[r²SCAN] BaCuF6 (R-3m): density of states within about 0.4 eV of the Fermi level = 0.348 states/eV per atom, spin polarisation near the Fermi level = 88.24 %, largest spin moment on one atom = 0.607 μB
[LDA] ZrTiSn2S8 (P2/m), Te on the S site (next to 2 Sn and 1 Zr), 1 in 16: density of states within about 0.4 eV of the Fermi level = 0.258 states/eV per atom
[r2SCAN+rVV10] SrPdZnGe2 (I-4m2), Pt on the Pd site, 1 in 5: density of states within about 0.4 eV of the Fermi level = 0.314 states/eV per atom
[WC] A15 V3Au, As on the Au site, 1 in 8: density of states within about 0.4 eV of the Fermi level = 1.307 states/eV per atom
[LDA] Ti5Sn3 (P6_3/mcm), Bi on the Sn site, 1 in 12: density of states within about 0.4 eV of the Fermi level = 1.009 states/eV per atom
[HSE06] RuPt2NiAl4 (I4/mmm): density of states within about 0.4 eV of the Fermi level = 0.247 states/eV per atom
[r²SCAN] Cu3Au-type MnPt3, Co on the Mn site, 25% Co: density of states within about 0.4 eV of the Fermi level = 0.752 states/eV per atom, spin polarisation near the Fermi level = 0.40 %, net spin moment of the cell = 16.71 μB, largest spin moment on one atom = 4.036 μB
[HSE06] LiBa5Nb4O15 (R-3m), neutral O vacancy (site 1 of 3), 25-atom cell: density of states within about 0.4 eV of the Fermi level = 0.226 states/eV per atom
[HSE06] Co4PdSe8 (I-4m2), neutral Se antisite on the Co site, 26-atom cell: density of states within about 0.4 eV of the Fermi level = 0.351 states/eV per atom
[r2SCAN+SOC] Ti4C3Bi (R-3m), neutral Bi vacancy, 32-atom cell (remark: doubtful: the average over energy may be far from the value at the Fermi level itself, and can even change the other way): density of states within about 0.4 eV of the Fermi level = 0.518 states/eV per atom
[SG4] Ti3ZnC (R-3m): density of states within about 0.4 eV of the Fermi level = 0.610 states/eV per atom
[r2SCAN+rVV10+SOC] Sr2Ag3AlSn4 (P-4m2), neutral Al antisite on the Sn site (site 3 of 3), 30-atom cell: density of states within about 0.4 eV of the Fermi level = 0.277 states/eV per atom
[HSE06] MoRuCoSi3 (R3m), As on the Si site (next to 4 Co and 6 Si), 1 in 18 (remark: doubtful: the cell isn't fully relaxed): density of states within about 0.4 eV of the Fermi level = 0.245 states/eV per atom
[BEEF-vdW] Ru2CoNi3Al6 (P4mm), neutral Ni vacancy (next to 8 Al, 1 Co and 5 Ni), 48-atom cell: density of states within about 0.4 eV of the Fermi level = 0.450 states/eV per atom
[SOGGA] LaRu2Zn2C (P4/mmm): density of states within about 0.4 eV of the Fermi level = 0.496 states/eV per atom
[rMS-RPBEl] Y3Ag3Ga8 (C2/m): density of states within about 0.4 eV of the Fermi level = 0.282 states/eV per atom
[HSE06] WTiO4 (Pmc2_1), F on the O site (next to 2 W), 1 in 16 (remark: doubtful: the average over energy may be far from the value at the Fermi level itself, and can even change the other way): density of states within about 0.4 eV of the Fermi level = 0.131 states/eV per atom
[HSE06] TaPd (P4/nmm): density of states within about 0.4 eV of the Fermi level = 0.392 states/eV per atom
[r²SCAN] Ti4Cu3 (P6/mmm): density of states within about 0.4 eV of the Fermi level = 1.199 states/eV per atom, shear modulus (Hill average) = 52.00 GPa, Young's modulus (Hill average) = 138.5 GPa, elastic constant C11 = 207.4 GPa, elastic constant C12 = 115.6 GPa, elastic constant C13 = 95.33 GPa
[r2SCAN+rVV10] CoPtGe2 (P2_1/m), Ru on the Co site, 1 in 8: density of states within about 0.4 eV of the Fermi level = 0.293 states/eV per atom
[PBEsol] Cs2AgPbBr5Cl (I4mm): density of states within about 0.4 eV of the Fermi level = 0.173 states/eV per atom, highest zone-centre vibration of the computed cell = 209.5 cm⁻¹, energy of mixing from Cs2AgPbCl6 and Cs2AgPbBr6 in the I4/m structure = 2.092 meV/atom
[r²SCAN] TiCuAl (Amm2), neutral Ti vacancy (next to 5 Al, 7 Cu and 4 Ti), 36-atom cell: density of states within about 0.4 eV of the Fermi level = 0.557 states/eV per atom, spin polarisation near the Fermi level = -1.98 %, net spin moment of the cell = 12.67 μB, largest spin moment on one atom = 1.133 μB
[HSE06+D3(BJ)] Pt5SSe8Te (P3m1): density of states within about 0.4 eV of the Fermi level = 0.176 states/eV per atom
[r²SCAN] Y2Pd6P3 (P31m), As on the P site, 1 in 9: density of states within about 0.4 eV of the Fermi level = 0.413 states/eV per atom